An In atom (bonded to 5 O at 2.04 to 2.29 Å) in low-density amorphous InGaZnO₄ (4.75 g/cm³) (defect-free, quenched sample 7) was studied in LAK on r2SCAN geometries (remark: such values missed their lab check, which had only other elements; a learned potential made the glass; the sign means little, as η is near 1), where its C_Q(¹¹⁵In) equals 161 MHz. An O atom (bonded to 2 In, 1 Ga and 1 Zn; 3.87 Å from the defect) at an O vacancy holding one H (charge +1; as H on metal; the missing O was bonded to 3 In and 1 Zn; nearest metals Zn at 1.9 Å, In at 2.2 Å, In at 2.3 Å, In at 2.7 Å and Zn at 3.6 Å) in amorphous indium gallium zinc oxide with an atomic ratio of In:Ga:Zn = 1:1:2 was studied in r²SCAN (remark: not checked against measurements; a learned potential made the glass; includes a lasting rearrangement of the glass; without the cell's charged background, about 0.2 eV higher per unit of positive charge; with the core hole its sign may differ), where its initial-state chemical shift of the O 1s binding energy from its mean in the defect-free film equals 0.24 eV and its initial-state O 1s core-level binding energy shift relative to the same atom in the defect-free structure equals 0.05 eV. the gas-phase dissociative ionization e⁻ + BH2(OSiMe3) → BH2⁺ + OSiMe3 + 2 e⁻ was studied in PBE0-D3(BJ)//ωB97X-D3(BJ) (remark: not checked against measurements), where its thermodynamic threshold energy at 0 K equals 14.79 eV. Within HSE, a •N=Si2 center near the Si₃N₄ interface with polar GaN surfaces (4.8 Å into the amorphous Si3N4 from interface 2, the N face, (000-1), of GaN against Si3N4, total charge 0, reaction: N• + H2 → N-H + H) (remark: one path at one site in one model; not checked against measurements) is found to have an initial-state energy, EIS, with the lone neutral dangling bond and H₂ in the gas phase as the energy zero of 0.48 eV, a relative energy of the transition state (zero: separated neutral dangling bond and H₂ gas molecule) of 0.55 eV, a formation energy of the final state from the neutral dangling bond and gas-phase H₂ of -0.02 eV and a total-energy change from separated reactants to separated products of -0.22 eV. An O atom (bonded to 1 In and 3 Zn; 2.48 Å from the defect) at an O vacancy holding one H (charge -1; as H on metal; the missing O was bonded to 1 In, 1 Ga and 1 Zn; nearest metals Ga at 1.7 Å, In at 2.1 Å, Zn at 2.5 Å, Ga at 2.9 Å and Ga at 3.1 Å) in amorphous In-Ga-Zn oxide (In:Ga:Zn = 1:2:1) was studied in LAK on r2SCAN geometries (remark: such values missed their lab check; a learned potential made the glass; it may ionize in a larger cell; metals trap two of the electrons, and in HSE06 such forms are almost never as stable as charge +1), where its oxygen-17 quadrupolar coupling C_Q equals 2.03 MHz. IrF₆* + Si* → IrF₅* + SiF* on Ir(111) (7.8 Si/nm² precoverage) (1.03 nm² cell) was studied in r2SCAN+rVV10//rev-vdW-DF2 (remark: the same calculation in rev-vdW-DF2 missed its lab check on clean surfaces' barriers; only an estimate, as no saddle converged; it binds differently on the clean surface; the top lies below the separated reactants or products), where its ΔΔE_TS (covered − clean, each vs. gas phase) equals -2.80 eV. Within PBE0-D3(BJ), the gas-phase reaction WBr4 + SiH4 → WHBr3 + SiH3Br is found to have an absolute value of the TS imaginary frequency of 115 1/cm, a transition-state Si-H bond length (bond being broken) of 1.812 Å, a transition-state W-Br bond length (bond being broken) of 2.597 Å, a forming W-H bond length in the transition state of 1.715 Å and a forming Br-Si bond length in the transition state of 2.677 Å. Within HSE06 + Boltzmann transport with a constant mean free path, LuAuIn in P-62m (r2SCAN structure) (remark: not checked against measurements) is found to have a three-axis-averaged transverse orbital Δρ/ρ(0) at Bℓ = 100 T nm (ℓ the mean free path) of 1.5 %, a three-axis-averaged transverse orbital Δρ/ρ(0) at Bℓ = 1000 T nm (ℓ the mean free path) of 34 %, an orbital LMR at B × MFP = 100 T nm (mean of three axes) of 0.77 % and an orbital LMR at B × MFP = 1000 T nm (mean of three axes) of 13 %. single Cr atom on free-standing ML 1H-TaS₂ with one empty S column was studied in r2SCAN+rVV10 on rev-vdW-DF2 geometries (remark: not checked against measurements; noisy, as this method makes the sheet falsely magnetic), where its through-sheet diffusion barrier from where the atom lands equals 2.47 eV. Within PBE0-D3(BJ)/SMD//B3LYP-D4 with no outer waters, the formation of [Fe(C₆H₅O₇)(H₂O)₃]⁻ from [Fe(H₂O)₆]²⁺ and C₆H₅O₇³⁻ with release of 3 H₂O in aqueous solution (ligand, in any protonation state: citrate) (remark: the same calculation in ωB97M-V/SMD missed its lab check; the method's mean absolute error on like measurements is 8.8 log units) is found to have a log K for binding at 25 °C of 20.4. An O atom (bonded to 2 In and 1 Ga; 3.25 Å from the defect) at interstitial H (charge -1; as H on metal; nearest metals Zn at 1.7 Å, In at 1.8 Å, Ga at 2.8 Å, In at 3.2 Å and Zn at 3.2 Å) in amorphous In-Ga-Zn oxide (In:Ga:Zn = 1:3:2) was studied in HSE06 on r2SCAN geometries (remark: such values missed their lab check; a learned potential made the glass; the structure isn't a minimum in HSE06; usually not the lowest form at this charge), where its oxygen-17 quadrupolar coupling C_Q equals 6.03 MHz. the asymmetrical tilt boundary (0 0 1)/(2̄ 2 1) in face-centered cubic copper, tilt axis [110], misorientation 70.5° was studied in RPBE (remark: not checked against measurements; a lower structure may exist; sensitive to the k-points), where its GB energy equals 0.53 J m-2. Within transition-state theory on HSE06-D3(BJ)//r2SCAN+rVV10, the reaction O-TaCl4* + H2O → O-TaCl3(OH)* + HCl (co-reactant's ligand exchange; following O-H* + TaCl5 → O-TaCl4* + HCl; the grafted Ta is bonded to one O and one OH of the surface) on OH-terminated α-cristobalite SiO₂(101), 4.9 single SiOH/nm² (1.63 nm² cell) (remark: r2SCAN+rVV10 missed its lab check on barriers; a lower path may exist; the products lie above the transition state) is found to have a log₁₀ of the rate of crossing the barrier from the gas, per free site, in s⁻¹, at p = 1 Torr and T = 300 °C of 4.9, a log₁₀ of the rate of crossing the barrier from the gas, per free site, in s⁻¹, at p = 1 Torr and T = 400 °C of 4.6, a log10[k(100 °C)/s⁻¹], starting from the adsorbed state of 1.2, a log10[k(200 °C)/s⁻¹], starting from the adsorbed state of 3.7, a log10[k(300 °C)/s⁻¹], starting from the adsorbed state of 5.4 and a log10[k(400 °C)/s⁻¹], starting from the adsorbed state of 6.5. Within PBE0-D3(BJ), the gas-phase reaction ZrI4 + NH3 → ZrI3(NH2) + HI (remark: not checked against measurements; the saddle lies below the separated products; the barrier from the reactants' complex may be much higher) is found to have a single-step enthalpy of the transition state relative to separated reactants at 298 K of 64.5 kJ/mol and an activation entropy at 298 K and 1 bar for a single step, relative to separated reactants of -126 J/(mol K). Cl substituting for one Sc atom at a depth of 2.6 Å in Al/Sc-terminated Al₃Sc(111) (Cl relaxes off the site) was studied in rev-vdW-DF2, where its Cl z-coordinate relative to the top atoms of the clean slab (positive towards vacuum) equals -1.58 Å, its Cl off-centering distance equals 1.24 Å, its Cl–Al NN distance equals 2.52 Å, its Cl–Sc NN distance equals 2.82 Å, its net Bader charge of Cl equals -1.06 e and its max. host atom displacement equals 0.62 Å. The reaction [C4H10O3P]* + Mo(cht)(CO)3 → [C4H10O3P]Mo(cht)(CO)2* + CO (Mo(cht)(CO)3 = tricarbonyl(cycloheptatriene)molybdenum) at a full inhibitor layer of butylphosphonic acid (bound by BuPO3H2 → PC4H10O3* + ½ H2; 5.6 per nm²), less one molecule per cell, on clean (100)-oriented TiN surface (1.78 nm² cell) was studied in r2SCAN+rVV10 (remark: a spectator ligand has slipped on or left its metal), where its Mo–O distance of the forming or breaking bond in the activated complex equals 2.32 Å and its Mo–C distance of the forming or breaking bond in the activated complex equals 3.78 Å. Within scalar-relativistic r2SCAN, a pair of neutral Al and As atoms in vacuum (lowest electronic state found, the interaction energy over the bare nuclei's repulsion) (remark: not checked against measurements) is found to have a screening function at an interatomic distance of 1.8 Å of 8.72e-05, a screening function at an interatomic distance of 2 Å of -0.000486 and a screening function at an interatomic distance of 2.2 Å of -0.000777. Within ωB97M-V//ωB97X-D3(BJ), the gas-phase dissociative ionization e⁻ + InMe2(hfac) → InMe(hfac) + CH3⁺ + 2 e⁻ (hfac: hexafluoroacetylacetonato) (remark: not checked against measurements) is found to have a thermodynamic threshold energy at 0 K of 12.59 eV. An O atom (bonded to 3 In and 1 Zn; 3.32 Å from the defect) at interstitial H (charge -1; as a hydroxyl; nearest metals Ga at 2.4 Å, In at 2.8 Å, In at 3.0 Å, In at 3.1 Å and In at 3.1 Å) in amorphous In-Ga-Zn oxide (In:Ga:Zn = 10:1:1) was studied in r²SCAN (remark: not checked against measurements; a learned potential made the glass; metals trap two of the electrons, and in HSE06 such forms are almost never as stable as charge +1; includes a lasting rearrangement of the glass; without the cell's charged background, about 0.2 eV higher per unit of positive charge; with the core hole its sign may differ), where its initial-state chemical shift of the O 1s binding energy from its mean in the defect-free film equals -0.18 eV and its initial-state O 1s core-level binding energy shift relative to the same atom in the defect-free structure equals -0.12 eV. Within ωB97M-V//ωB97X-D3(BJ), gaseous ZnEt(thf) (name: ethyl(tetrahydrofuran)zinc) (remark: not checked against measurements) is found to have an AEA (anion consists of loosely bound fragments) of 0.83 eV. Within GGA-PBEsol, S at the Mo/SiO₂ coincidence phase boundary, (110) plane of Mo against the O-terminated (0001) plane of α-quartz SiO₂ (one solute atom per 1.19 nm², matched at 17:6 surface cells, rotated by 4.7°, SiO2 strained by -0.9% and -4.3%) (remark: the same calculation in r2SCAN missed its lab check; an idealized interface, with no sites tried inside the SiO2; the partner has distorted; the conductor would break within itself first; the fracture surfaces are metastable; the bare oxygen-rich face may have a lower form) is found to have a Rice-Wang change in work of separation per solute atom, solute on the Mo fracture surface (negative if embrittling) of -2.07 eV. Mn2 cluster adsorbed on graphene (lowest form found, unreacted with the surface) was studied in GGA-PBEsol (remark: the same calculation in r2SCAN+rVV10 missed its lab check), where its binding energy per atom relative to isolated adatoms (positive = bound) equals 0.68 eV, its adatom detachment energy (one atom, final state an isolated adatom) equals 1.36 eV and its energy released per atom on forming the adsorbed cluster from free gas-phase atoms (positive if exothermic) equals 1.16 eV. gaseous Mn(EtCp) (name: (ethylcyclopentadienyl)manganese) was studied in PBE0-D3(BJ)//ωB97X-D3(BJ), where its first vertical ionization energy equals 6.77 eV and its adiabatic ionization energy (AIE) equals 6.53 eV. the midpoint configuration between AbC AcB and AbC BaC in antiparallel-stacked bilayer PtSe₂ (under a vertical pressure of 4 GPa, sites lettered from the bottom, anions in capitals) was studied in optB86b-vdW (remark: not checked against measurements; sensitive to the choice of valence shells), where its relative energy (enthalpy) vs. AbC AcB stacking equals 67.45 meV per unit cell and its interlayer separation measured between the facing planes of atoms equals 2.585 Å.